First-principles data

Within r²SCANh, Cu2HgSiS4 (I-42m) is found to have an atomic volume of 19.2 Å³/atom.

Within LDA, the point defect Cl_S (site 2 of 3) in orthorhombic lanthanum disulphide (1 in every 32 substituted) is found to have a theoretical widest DOS gap near the Fermi level EF of 0.324 eV and a theoretical E_gap (HOMO-LUMO) of 0.000 eV.